Simulation summary

monoclinic HfO2 [P21/c], tin dopant on a hafnium site complexed with an yttrium dopant on a hafnium site, charge 0, spin 1/2, about C1 symmetry, nucleus: Hf with 7 O at 2.00 to 2.32 Å, 2.16 Å from the atom with the most spin by r2SCAN on HSE06 geometries (remark: the isotropic part lacks core polarization) → A_iso(¹⁷⁷Hf) -20.3 MHz, axial part (A∥ − A_iso)/2 of the ¹⁷⁷Hf hyperfine tensor 1.12 MHz
HfZrO4 [Pc], Ga on Hf's site next to Y on Zr's site, polar orthorhombic phase, Hf and Zr in alternate (001) planes, charge -1, spin 1/2, about C1 symmetry, nucleus: Hf with 7 O at 2.03 to 2.28 Å, 4.58 Å from the atom with the most spin by PBEsol on HSE06 geometries (remark: this charge is never the stable one; the isotropic part lacks core polarization) → A_iso(¹⁷⁷Hf) 3.29 MHz, axial part (A∥ − A_iso)/2 of the ¹⁷⁷Hf hyperfine tensor 1.40 MHz
hafnon (HfO4Si), scandium dopant on a hafnium site, charge +1, spin 1, about C1 symmetry, nucleus: Hf with 8 O at 2.06 to 2.28 Å, 4.07 Å from the atom with the most spin by PBEsol on HSE06 geometries (remark: a lower, rearranged state exists; the isotropic part lacks core polarization) → A_iso(¹⁷⁷Hf) -6.47 MHz, axial part (A∥ − A_iso)/2 of the ¹⁷⁷Hf hyperfine tensor -0.24 MHz